Simulation summary

r2SCAN-D4/SMD//B3LYP-D4 run on the aqueous oxidation of the Si-Sb bond of SiF3-SbH2 (a cluster model of antimony-doped silicon) by H2O2, 3 further explicit waters, etchant at 1 mol/L, multistep oxidation (remark: this method missed its lab check; the change with temperature is unreliable) finished: log10 of the Eyring rate per bond in s⁻¹ (80 °C, 1 mol/L of etchant) = 7.2
PBEsol ΔSCF on r2SCAN+rVV10 geometries run on Si(100)-(2×1), with one Cl on each dimer atom, surface Si atom (bonded to 3 Si, and to C of the adsorbate; 1.9 Å below the adsorbate-free surface's top heavy atom) beside reacted AlMeCl2 (split into AlCl3 (with Cl from the slab, with no bond to the surface) and CH3 (on Si)), coverage 0.85 per nm² (remark: its lab check passed, but had no case like this; other products may be lower) finished: core-level Si 2p3/2 binding energy (from the vacuum level of the adsorbate-free surface, calibrated to one measured line) = 105.26 eV, core-level Si 2p3/2 binding-energy shift (relative to the substrate's own line) = 0.25 eV